Simulation summary

Compound  Space group  Case  Method  Result
monoclinic Sc₃InN₄  C2/m  C2/m ordering, 46% unlike pairs  SevenNet-0 (machine-learned potential)  formation energy per atom -1.42 eV/atom
t-hafnia  -  (001) biaxial strain, ε = +3%  GGA-PBEsol  perpendicular strain ε⊥ along the (001) normal -1.033 %